First-principles data

dimerized Si(100)-(2×1) with one terminal Si-H bond per dimer atom, etch step Br2(g) → Br (on a further Si and a further Si) + Br (on a further Si), with the surface's Si-Si parted (the first reaction of Br2 near the Si-Si back bond of (*Si)2SiBr2; once the site has reacted with 1 HBr), 1.18 nm² supercell | transition-state theory on HSE06-D3(BJ)//r2SCAN+rVV10 (remark: r2SCAN+rVV10 missed its lab check on barriers; a lower path may exist; another bond may react more easily) | log₁₀ of the barrier-crossing rate (s⁻¹ per free site) from the gas phase at 25 °C and 1 Torr -1.0 | log₁₀ of the barrier-crossing rate (s⁻¹ per free site) from the gas phase at 250 °C and 1 Torr 0.2 | log₁₀ of the barrier-crossing rate (s⁻¹ per free site) from the gas phase at 600 °C and 1 Torr 0.9 | log10 of the elementary-step rate constant in s⁻¹ from the adsorbed state at T = 25 °C 2.2 | log10 of the elementary-step rate constant in s⁻¹ from the adsorbed state at T = 250 °C 6.3 | log10 of the elementary-step rate constant in s⁻¹ from the adsorbed state at T = 600 °C 8.5
(0001) face of beta-Si3N4 carrying 6.0 NH2 and 6.0 NH groups per square nanometer, etch step (*N)2SnF2 + HF(g) → (*N)SnF3···*NH (HF adding across the Sn-N back bond; once the site has reacted with 1 HF; Sn in place of the reacting Si atom; the site also has a dative bond to *NH2), 1.50 nm² supercell | transition-state theory on r2SCAN+rVV10 (remark: this method missed its lab check on barriers) | log₁₀ of the barrier-crossing rate (s⁻¹ per free site) from the gas phase at 600 °C and 1 Torr 4.8 | log10 of the elementary-step rate constant in s⁻¹ from the adsorbed state at T = 25 °C 5.8 | log10 of the elementary-step rate constant in s⁻¹ from the adsorbed state at T = 250 °C 8.6 | log10 of the elementary-step rate constant in s⁻¹ from the adsorbed state at T = 600 °C 10.2
clean Ge(001)-2×1, reaction GeH3CH3(g) → GeH2CH3* + H* (dissociative adsorption) at neighbouring atoms of two dimers in one row (bare Ge and bare Ge), 2.56 nm² cell | transition-state theory on rev-vdW-DF2//r2SCAN+rVV10 (remark: r2SCAN+rVV10 missed its lab check on barriers) | log10 r (r in s⁻¹ per free site), from the gas phase at 1 Torr and 300 °C -0.2 | log10 r (r in s⁻¹ per free site), from the gas phase at 1 Torr and 400 °C 0.1 | log10 r (r in s⁻¹ per free site), from the gas phase at 1 Torr and 500 °C 0.4 | log10 k_ads→TS (k in s⁻¹) at 300 °C 7.1 | log10 k_ads→TS (k in s⁻¹) at 400 °C 7.9 | log10 k_ads→TS (k in s⁻¹) at 500 °C 8.5
clean GaAs(001)-c(4×4)β surface, reaction NH3(g) → NH2* + H* (dissociative adsorption) at the two atoms of one dimer (bare As and bare As), dimer at the centre of its block, simulation cell of 1.28 nm² | transition-state theory on rev-vdW-DF2//r2SCAN+rVV10 (remark: r2SCAN+rVV10 missed its lab check on barriers) | log10 r (r in s⁻¹ per free site), from the gas phase at 1 Torr and 400 °C -11.6 | log10 r (r in s⁻¹ per free site), from the gas phase at 1 Torr and 550 °C -8.9 | log10 r (r in s⁻¹ per free site), from the gas phase at 1 Torr and 700 °C -7.0 | log10 k_ads→TS (k in s⁻¹) at 400 °C -4.5
hydrogen-terminated Ge(001)-2×1 surface, reaction SiH2Cl2(g) + H* → SiH2Cl* + HCl(g) (exchange with a surface group; the molecule's Si atom gives one of its own H atoms to the leaving group, and takes the surface's) at a surface Sn atom next to Ge, surface cell area 2.56 nm² | transition-state theory on rev-vdW-DF2//r2SCAN+rVV10 (remark: not checked against measurements) | log10 r (r in s⁻¹ per free site), from the gas phase at 1 Torr and 300 °C -7.9 | log10 r (r in s⁻¹ per free site), from the gas phase at 1 Torr and 400 °C -6.3 | log10 r (r in s⁻¹ per free site), from the gas phase at 1 Torr and 500 °C -5.1 | log10 k_ads→TS (k in s⁻¹) at 300 °C 1.3 | log10 k_ads→TS (k in s⁻¹) at 400 °C 3.1 | log10 k_ads→TS (k in s⁻¹) at 500 °C 4.4
3C-SiC(001)-2x1, H-covered except at the site, reaction SiCl4(g) → SiCl3* + Cl* (dissociative adsorption) at the two atoms of one dimer (bare Si and bare Si), surface cell area 1.52 nm² | transition-state theory on rev-vdW-DF2//r2SCAN+rVV10 (remark: r2SCAN+rVV10 missed its lab check on barriers) | log10 r (r in s⁻¹ per free site), from the gas phase at 1 Torr and 1100 °C 2.1 | log10 r (r in s⁻¹ per free site), from the gas phase at 1 Torr and 1350 °C 2.2 | log10 r (r in s⁻¹ per free site), from the gas phase at 1 Torr and 1600 °C 2.2 | log10 k_ads→TS (k in s⁻¹) at 1100 °C 11.3
(101) face of α-cristobalite (SiO2) bearing 4.9 single silanols (≡Si–OH) per square nanometre, reaction O-SiH2Me* + NH3 → O-SiHMe(NH2)* + H2 (co-reactant's ligand exchange; following O-H* + SiH3Me → O-SiH2Me* + H2; the grafted Si is bonded to one O of the surface), 1.63 nm² surface cell | transition-state theory on rev-vdW-DF2//r2SCAN+rVV10 (remark: r2SCAN+rVV10 missed its lab check on barriers; a higher saddle may lie on the way) | log10 of the barrier-crossing rate in s⁻¹ per vacant site from the gas phase at 100 °C and 1 Torr -6.8 | log10 of the barrier-crossing rate in s⁻¹ per vacant site from the gas phase at 200 °C and 1 Torr -5.3 | log10 of the barrier-crossing rate in s⁻¹ per vacant site from the gas phase at 300 °C and 1 Torr -4.3 | log10 of the barrier-crossing rate in s⁻¹ per vacant site from the gas phase at 400 °C and 1 Torr -3.6 | log10 surface reaction rate constant (s⁻¹, from the adsorbed state, 100 °C) -5.8 | log10 surface reaction rate constant (s⁻¹, from the adsorbed state, 200 °C) -2.4
HfF4 (100), ligand transfer F* + HBr → Br* + HF, which hands Br to a top Hf atom (originally bonded to 6 F), surface unit cell of 1.52 nm² | transition-state theory on RPBE//r2SCAN+rVV10 (remark: r2SCAN+rVV10 missed its lab check on barriers; a lower path may exist) | log10 r (r in s⁻¹ per free site) from the gas phase at 1 Torr, 150 °C -4.4 | log10 r (r in s⁻¹ per free site) from the gas phase at 1 Torr, 250 °C -3.1 | log10 r (r in s⁻¹ per free site) from the gas phase at 1 Torr, 350 °C -2.3
amorphous Si2N2O with 1.7 NH2, 3.4 OH and 3.4 NH per nm², etch step (*NH)(*O)SiF2 + HF(g) → (*NH)SiF3 + *OH (HF breaking the Si-O back bond, with a neighbouring group of the surface as the proton's relay; once the site has reacted with 1 HF), at the Si that starts bonded to F at 1.58, F at 1.60, O at 1.62 and N at 1.68 Å, whose 1.62 Å bond breaks, 1.18 nm² cell | transition-state theory on HSE06-D3(BJ)//r2SCAN+rVV10 (remark: r2SCAN+rVV10 missed its lab check on barriers; a higher saddle may lie on the way; its edge-sharing tetrahedra may be unusually reactive; one patch of a glass that a learned potential made; one site of one small amorphous model; the surface is metastable, as it has a lower form) | log₁₀ of the barrier-crossing rate (s⁻¹ per free site) from the gas phase at 250 °C and 1 Torr -0.6 | log₁₀ of the barrier-crossing rate (s⁻¹ per free site) from the gas phase at 600 °C and 1 Torr 0.3 | log10 of the elementary-step rate constant in s⁻¹ from the adsorbed state at T = 25 °C -8.1 | log10 of the elementary-step rate constant in s⁻¹ from the adsorbed state at T = 250 °C 0.6 | log10 of the elementary-step rate constant in s⁻¹ from the adsorbed state at T = 600 °C 5.2
bare wurtzite ZnO(10-10), reaction H2 → H* + H* (dissociative adsorption), 1.34 nm² surface cell | transition-state theory on HSE06-D3(BJ)//r2SCAN+rVV10 (remark: r2SCAN+rVV10 missed its lab check on barriers) | log10 of the barrier-crossing rate in s⁻¹ per vacant site from the gas phase at 100 °C and 1 Torr 3.4 | log10 of the barrier-crossing rate in s⁻¹ per vacant site from the gas phase at 200 °C and 1 Torr 3.4 | log10 of the barrier-crossing rate in s⁻¹ per vacant site from the gas phase at 300 °C and 1 Torr 3.4 | log10 of the barrier-crossing rate in s⁻¹ per vacant site from the gas phase at 400 °C and 1 Torr 3.4 | log10 surface reaction rate constant (s⁻¹, from the adsorbed state, 100 °C) 9.8
(10-10) surface of AlN with one NH2 group on each outermost aluminum atom and one hydrogen atom on each outermost nitrogen atom, reaction N-AlMeCl* + NH2 → N-AlCl(NH2)* + Me (ligand's substitution by a radical; following N-H* + AlMe2Cl → N-AlMeCl* + CH4; the grafted Al is bonded to one N and one NH2 of the surface), 0.93 nm² surface cell | transition-state theory on rev-vdW-DF2//r2SCAN+rVV10 (remark: not checked against measurements) | log10 of the barrier-crossing rate in s⁻¹ per vacant site from the gas phase at 100 °C and 1 Torr -5.7 | log10 of the barrier-crossing rate in s⁻¹ per vacant site from the gas phase at 200 °C and 1 Torr -3.9 | log10 of the barrier-crossing rate in s⁻¹ per vacant site from the gas phase at 300 °C and 1 Torr -2.8 | log10 of the barrier-crossing rate in s⁻¹ per vacant site from the gas phase at 400 °C and 1 Torr -1.9 | log10 surface reaction rate constant (s⁻¹, from the adsorbed state, 100 °C) 0.0 | log10 surface reaction rate constant (s⁻¹, from the adsorbed state, 200 °C) 2.1
Si0.5Ge0.5(100)-(2×1):Cl (one Cl per dimer atom), etch step (*Ge)(*Si)GeCl2 + H(g) → (*Ge)GeHCl2 + *Si• (H• breaking the Ge-Si back bond, from the Ge side; once the site has reacted with 1 Cl2), at a site with one Ge that starts bonded to Cl at 2.18, Cl at 2.27, Si at 2.44 and Ge at 2.52 Å, whose 2.44 Å bond breaks, 1.22 nm² cell | transition-state theory on r2SCAN+rVV10 (remark: this method missed its lab check on barriers; a lower path may exist; for an etchant aimed at that atom, though a free one may go elsewhere; includes the strain of a crowded layer; one random arrangement of the alloy; semilocal DFT tends to lower or remove radicals' barriers) | log₁₀ of the barrier-crossing rate (s⁻¹ per free site) from the gas phase at 25 °C and 1 Torr 5.1 | log₁₀ of the barrier-crossing rate (s⁻¹ per free site) from the gas phase at 250 °C and 1 Torr 5.2 | log₁₀ of the barrier-crossing rate (s⁻¹ per free site) from the gas phase at 600 °C and 1 Torr 5.4
otherwise H-covered InN(0001), reaction NH3(g) + C2H5* → NH2* + C2H6(g) (exchange with a surface group; the molecule's H atom bonds to the surface group's C atom, and the rest of the molecule stays on the surface) at a surface In atom, H on three top atoms in four, a neighbouring In bears H, 1.30 nm² cell | transition-state theory on r2SCAN+rVV10 (remark: not checked against measurements) | log10 r (r in s⁻¹ per free site), from the gas phase at 1 Torr and 550 °C 3.3 | log10 r (r in s⁻¹ per free site), from the gas phase at 1 Torr and 700 °C 3.2 | log10 k_ads→TS (k in s⁻¹) at 400 °C 2.4 | log10 k_ads→TS (k in s⁻¹) at 550 °C 4.2 | log10 k_ads→TS (k in s⁻¹) at 700 °C 5.4
zinc-blende ZnS(110) with 1 ML H2S relative to surface Zn, 1/3 ML of it dissociated into SH and H, reaction S-H* + Si2Cl6 → S-Si(SiCl3)Cl2* + HCl (first ligand exchange; SiCl3 = trichlorosilyl), surface cell area 1.22 nm² | transition-state theory on RPBE//r2SCAN+rVV10 (remark: r2SCAN+rVV10 missed its lab check on barriers; the reference surface relaxed to a lower form) | log10 r (r in s⁻¹ per free site), from the gas phase at 1 Torr and 100 °C -21.0 | log10 r (r in s⁻¹ per free site), from the gas phase at 1 Torr and 200 °C -16.7 | log10 r (r in s⁻¹ per free site), from the gas phase at 1 Torr and 300 °C -13.9 | log10 r (r in s⁻¹ per free site), from the gas phase at 1 Torr and 400 °C -11.9
hydroxylated monoclinic-phase HfO2 (-111), OH site density 2.3 per nm² terminal plus 2.3 per nm² bridging, reaction Fe(CO)5 → Fe(CO)4* + CO (neutral ligand's displacement), surface cell area 1.31 nm² | transition-state theory on RPBE//r2SCAN+rVV10 (remark: not checked against measurements) | log10 r (r in s⁻¹ per free site), from the gas phase at 1 Torr and 100 °C -27.6 | log10 r (r in s⁻¹ per free site), from the gas phase at 1 Torr and 200 °C -21.7 | log10 r (r in s⁻¹ per free site), from the gas phase at 1 Torr and 300 °C -17.9 | log10 r (r in s⁻¹ per free site), from the gas phase at 1 Torr and 400 °C -15.1
(110) surface of GaP, otherwise clean, reaction PH3(g) + Cl* → PH2* + HCl(g) (exchange with a surface group; the molecule's H atom bonds to the surface group's Cl atom, and the rest of the molecule stays on the surface) at a surface Ga atom, next to one H-capped P atom, supercell area 1.25 nm² | transition-state theory on r2SCAN+rVV10 (remark: not checked against measurements; the barrier may be largely the molecule's release from another site; the products lie above the transition state; the saddle may be that of another motion) | log10 of the barrier-crossing rate in s⁻¹ per vacant site from the gas phase at 400 °C and 1 Torr -2.3 | log10 of the barrier-crossing rate in s⁻¹ per vacant site from the gas phase at 550 °C and 1 Torr -1.3 | log10 of the barrier-crossing rate in s⁻¹ per vacant site from the gas phase at 700 °C and 1 Torr -0.7 | log10 surface reaction rate constant (s⁻¹, from the adsorbed state, 400 °C) 0.3 | log10 surface reaction rate constant (s⁻¹, from the adsorbed state, 550 °C) 2.7 | log10 surface reaction rate constant (s⁻¹, from the adsorbed state, 700 °C) 4.3